Simulation summary

| crystal | space group | functional | remark | result |
|---|---|---|---|---|
| LaMoO5 | P-1 | r2SCAN meta-GGA | - | formation energy -2.59 eV per atom |
| ZrTeO5 | C2/c, monoclinic | r2SCAN meta-GGA | - | shear modulus 109 GPa; Young's modulus 277 GPa |
| Mo2GeC | R-3m, rhombohedral | r2SCAN meta-GGA | - | volume 13.4 Å³ per atom |
| LiTb2Ni2 | P4/mbm | r2SCAN meta-GGA | 4f moments left out | net magnetic moment 0.00 μB per atom |